Q: What does r²SCAN+rVV10 give for pure-silica chabazite (SiO2)?
A: The total magnetic moment per atom is 0.00 μ_B/atom.

Q: What does r²SCAN give for beta-VTeO4?
A: The heat of formation is -1.86 eV per atom.

Q: What does HSE06 give for AlRhF6 (space group Fm-3m)?
A: The calculated bandgap is 3.71 eV.

Task: estimate the r²SCAN+rVV10 result for Cs5Ba4Nb4O16 (space group P-1).
Answer: total magnetic moment per atom 0.00 μ_B/atom

As measured, SiTe (amorphous) has an optical gap of 1.24 eV (mobility edge to mobility edge transition, pump-probe reflectivity).
Q: What does rev-vdW-DF2 give for SiTe (space group R3m)?
A: The calculated bandgap is 0.00 eV.

Q: What does r²SCAN+rVV10 give for AgAu3Bi2 (space group R-3m)?
A: The incompressibility is 109 GPa.

Task: estimate the r²SCAN result for PrRu2Si2 (praseodymium ruthenium silicide) (space group Fddd).
Answer: lowest formation energy of an AB + BA antisite defect pair 3.46 eV

Task: estimate the PBEsol result for BaY3Pt4 (space group Pmmn).
Answer: density ρ 10.60 g/cc, energy relative to the most stable decomposition products 44 meV/atom and density of states at the Fermi level 0.60 per eV per atom

Q: What does r²SCAN give for Ni2AsTe (space group P-6m2)?
A: The volume per atom is 16.2 A^3/atom.

Q: What does a learned potential (on structures that it relaxed and DFT didn't) give for Mg3FeO4 (magnesium iron oxide) (space group Pm-3m) (ion: H, by: interstitial, directions: 3)?
A: The Em (H_i, 3D, MLIP) is 0.43 eV.

Task: estimate the r²SCAN result for OsIr3Al5 (space group I4mm) (remark: the magnetic order is undecided).
Answer: total magnetic moment per atom 0.00 μ_B/atom

Q: What does r²SCAN give for LiWIn26P26 (lithium tungsten indium phosphide) (space group F-43m)?
A: The heat of formation is -0.22 eV per atom.